Computed values

MgCu8In3 (P3m1) was studied in r2SCAN meta-GGA, where its Mg-site Vzz equals -0.52 ×10²¹ V/m², its electric field gradient asymmetry η at the magnesium nucleus equals 0.00, its modulus of the magnesium nuclear quadrupole coupling e²Qq/h equals 2.52 MHz and its highest NQR transition frequency for Mg equals 0.757 MHz.
SmCH (C2/m) was studied in r2SCAN meta-GGA, where its C-site Vzz equals -5.37 ×10²¹ V/m², its electric field gradient asymmetry η at the carbon nucleus equals 0.03, its H-site Vzz equals -0.19 ×10²¹ V/m², its electric field gradient asymmetry η at the hydrogen nucleus equals 0.53, its modulus of the hydrogen nuclear quadrupole coupling e²Qq/h equals 0.013 MHz and its highest NQR transition frequency for H equals 0.012 MHz.
YbAuIn (P-62m) was studied in r2SCAN meta-GGA, where its In-site Vzz equals -4.85 ×10²¹ V/m², its electric field gradient asymmetry η at the indium nucleus equals 0.14, its modulus of the indium nuclear quadrupole coupling e²Qq/h equals 90.5 MHz and its highest NQR transition frequency for In equals 15.1 MHz.
Within r²SCAN+rVV10, C26H20N2S6 (P-1) is found to have a N-site Vzz of -5.58 ×10²¹ V/m², an electric field gradient asymmetry η at the nitrogen nucleus of 0.17, a modulus of the nitrogen nuclear quadrupole coupling e²Qq/h of 2.76 MHz and a highest NQR transition frequency for N of 2.19 MHz.
MgY2Se4 spinel was studied in r²SCAN+rVV10, where its Y-site Vzz equals 0.84 ×10²¹ V/m², its electric field gradient asymmetry η at the yttrium nucleus equals 0.00, its Mg-site Vzz equals 0.00 ×10²¹ V/m², its Se-site Vzz equals 6.76 ×10²¹ V/m² and its electric field gradient asymmetry η at the selenium nucleus equals 0.00.
Within r2SCAN meta-GGA, GaCo2LaN (Cmcm, no. 63) is found to have a La-site Vzz of -7.93 ×10²¹ V/m², an electric field gradient asymmetry η at the lanthanum nucleus of 0.18, a modulus of the lanthanum nuclear quadrupole coupling e²Qq/h of 39.5 MHz, a highest NQR transition frequency for La of 8.43 MHz, a Co-site Vzz of 3.61 ×10²¹ V/m² and an electric field gradient asymmetry η at the cobalt nucleus of 0.21.
CaY2Pd3 (P4/mmm) was studied in r2SCAN meta-GGA, where its Ca-site Vzz equals -0.68 ×10²¹ V/m², its electric field gradient asymmetry η at the calcium nucleus equals 0.00, its modulus of the calcium nuclear quadrupole coupling e²Qq/h equals 0.670 MHz, its highest NQR transition frequency for Ca equals 0.144 MHz, its Y-site Vzz equals 0.99 ×10²¹ V/m² and its electric field gradient asymmetry η at the yttrium nucleus equals 0.00.
Within r²SCAN+rVV10, BiAg4F7 (C2/m, no. 12) is found to have a Bi-site Vzz of 15.6 ×10²¹ V/m², an electric field gradient asymmetry η at the bismuth nucleus of 0.79, a modulus of the bismuth nuclear quadrupole coupling e²Qq/h of 159 MHz and a highest NQR transition frequency for Bi of 25.1 MHz.
SnZnCo (P21/m, no. 11) was studied in r2SCAN meta-GGA, where its Co-site Vzz equals 3.30 ×10²¹ V/m², its electric field gradient asymmetry η at the cobalt nucleus equals 0.99, its modulus of the cobalt nuclear quadrupole coupling e²Qq/h equals 33.5 MHz, its highest NQR transition frequency for Co equals 6.41 MHz, its Zn-site Vzz equals 5.93 ×10²¹ V/m² and its electric field gradient asymmetry η at the zinc nucleus equals 0.90.
Bi6SnLa2 (C2/m, no. 12) was studied in r²SCAN+rVV10, where its La-site Vzz equals 2.53 ×10²¹ V/m², its electric field gradient asymmetry η at the lanthanum nucleus equals 0.94, its modulus of the lanthanum nuclear quadrupole coupling e²Qq/h equals 12.6 MHz, its highest NQR transition frequency for La equals 2.44 MHz, its Sn-site Vzz equals 27.4 ×10²¹ V/m² and its electric field gradient asymmetry η at the tin nucleus equals 0.25.
Ga2Zr4CN (P-3m1, no. 164) was studied in r2SCAN meta-GGA, where its Ga-site Vzz equals -16.7 ×10²¹ V/m², its electric field gradient asymmetry η at the gallium nucleus equals 0.00, its modulus of the gallium nuclear quadrupole coupling e²Qq/h equals 68.9 MHz, its highest NQR transition frequency for Ga equals 34.5 MHz, its C-site Vzz equals 0.22 ×10²¹ V/m² and its electric field gradient asymmetry η at the carbon nucleus equals 0.00.
BiGaSe3O9 (P212121, no. 19) was studied in r2SCAN meta-GGA, where its Bi-site Vzz equals -27.9 ×10²¹ V/m², its electric field gradient asymmetry η at the bismuth nucleus equals 0.39, its modulus of the bismuth nuclear quadrupole coupling e²Qq/h equals 285 MHz, its highest NQR transition frequency for Bi equals 46.9 MHz, its Ga-site Vzz equals -4.02 ×10²¹ V/m² and its electric field gradient asymmetry η at the gallium nucleus equals 0.12.
Within r²SCAN+rVV10, C9H15NOS (P-1, no. 2) is found to have an O-site Vzz of 16.0 ×10²¹ V/m², an electric field gradient asymmetry η at the oxygen nucleus of 0.94, a modulus of the oxygen nuclear quadrupole coupling e²Qq/h of 9.90 MHz, a highest NQR transition frequency for O of 2.65 MHz, a N-site Vzz of -10.2 ×10²¹ V/m² and an electric field gradient asymmetry η at the nitrogen nucleus of 0.02.
Within r²SCAN+rVV10, InAg2Se2S (Cc, no. 9) is found to have an In-site Vzz of 3.54 ×10²¹ V/m², an electric field gradient asymmetry η at the indium nucleus of 0.98, a modulus of the indium nuclear quadrupole coupling e²Qq/h of 66.0 MHz, a highest NQR transition frequency for In of 10.1 MHz, a S-site Vzz of 4.06 ×10²¹ V/m² and an electric field gradient asymmetry η at the sulfur nucleus of 0.29.
HfAl2Ge (I4/mmm) was studied in r2SCAN meta-GGA, where its Hf-site Vzz equals -12.2 ×10²¹ V/m², its electric field gradient asymmetry η at the hafnium nucleus equals 0.00, its modulus of the hafnium nuclear quadrupole coupling e²Qq/h equals 991 MHz, its highest NQR transition frequency for Hf equals 212 MHz, its Al-site Vzz equals 0.42 ×10²¹ V/m² and its electric field gradient asymmetry η at the aluminum nucleus equals 0.00.
Ag6Ca2Ba (P6/mmm, no. 191) was studied in r2SCAN meta-GGA, where its Ba-site Vzz equals 7.57 ×10²¹ V/m², its electric field gradient asymmetry η at the barium nucleus equals 0.00, its modulus of the barium nuclear quadrupole coupling e²Qq/h equals 43.2 MHz, its highest NQR transition frequency for Ba equals 21.6 MHz, its Ca-site Vzz equals -0.40 ×10²¹ V/m² and its electric field gradient asymmetry η at the calcium nucleus equals 0.00.
PdMn2S4 (Fd-3m, no. 227) was studied in r2SCAN meta-GGA, where its Mn-site Vzz equals -1.13 ×10²¹ V/m², its electric field gradient asymmetry η at the manganese nucleus equals 0.00, its modulus of the manganese nuclear quadrupole coupling e²Qq/h equals 8.98 MHz, its highest NQR transition frequency for Mn equals 2.69 MHz, its Pd-site Vzz equals 0.00 ×10²¹ V/m² and its S-site Vzz equals 1.71 ×10²¹ V/m².
Within r²SCAN+rVV10, C16H13BrFN3O2S (P-1, no. 2) is found to have a S-site Vzz of 5.53 ×10²¹ V/m², an electric field gradient asymmetry η at the sulfur nucleus of 0.35, a modulus of the sulfur nuclear quadrupole coupling e²Qq/h of 9.28 MHz, a highest NQR transition frequency for S of 4.73 MHz, a Br-site Vzz of 72.8 ×10²¹ V/m² and an electric field gradient asymmetry η at the bromine nucleus of 0.06.
Within r2SCAN meta-GGA, Rh4AsP (P4/mmm) is found to have a Rh-site Vzz of -0.84 ×10²¹ V/m², an electric field gradient asymmetry η at the rhodium nucleus of 0.18, an As-site Vzz of 0.89 ×10²¹ V/m², an electric field gradient asymmetry η at the arsenic nucleus of 0.00, a modulus of the arsenic nuclear quadrupole coupling e²Qq/h of 6.68 MHz and a highest NQR transition frequency for As of 3.34 MHz.
InRhZr6 (R-3, no. 148) was studied in r2SCAN meta-GGA, where its In-site Vzz equals 0.37 ×10²¹ V/m², its electric field gradient asymmetry η at the indium nucleus equals 0.00, its modulus of the indium nuclear quadrupole coupling e²Qq/h equals 6.91 MHz and its highest NQR transition frequency for In equals 1.15 MHz.
Within r2SCAN meta-GGA, Cs2PtC2O6 (C2/m, no. 12) is found to have a Cs-site Vzz of -2.57 ×10²¹ V/m², an electric field gradient asymmetry η at the cesium nucleus of 0.14, a modulus of the cesium nuclear quadrupole coupling e²Qq/h of 0.213 MHz, a highest NQR transition frequency for Cs of 0.046 MHz, a C-site Vzz of 2.87 ×10²¹ V/m² and an electric field gradient asymmetry η at the carbon nucleus of 0.45.
Within r²SCAN+rVV10, PtRb2Cl4 (P4/mmm, no. 123) is found to have a Rb-site Vzz of 1.74 ×10²¹ V/m², an electric field gradient asymmetry η at the rubidium nucleus of 0.82, a modulus of the rubidium nuclear quadrupole coupling e²Qq/h of 5.63 MHz, a highest NQR transition frequency for Rb of 3.11 MHz, a Cl-site Vzz of 19.5 ×10²¹ V/m² and an electric field gradient asymmetry η at the chlorine nucleus of 0.13.
Sn3Au7Gd3 (P63/m, no. 176) was studied in r2SCAN meta-GGA, where its Gd-site Vzz equals -10.2 ×10²¹ V/m², its electric field gradient asymmetry η at the gadolinium nucleus equals 0.32, its modulus of the gadolinium nuclear quadrupole coupling e²Qq/h equals 314 MHz and its highest NQR transition frequency for Gd equals 160 MHz.
Ti3Sb (I4/mcm, no. 140) was studied in r2SCAN meta-GGA, where its Sb-site Vzz equals -12.7 ×10²¹ V/m², its electric field gradient asymmetry η at the antimony nucleus equals 0.88, its modulus of the antimony nuclear quadrupole coupling e²Qq/h equals 166 MHz and its highest NQR transition frequency for Sb equals 44.8 MHz.